DFT results

Compound  Symmetry  System  Functional  Elastic strain energy [meV/atom]  Tension-positive uniaxial stress [GPa]
Al$_3$GaP$_2$As$_2$  Pm  [001] axis strained uniaxially by +2.4%  GFN1-xTB (tight binding)  3.449  2.120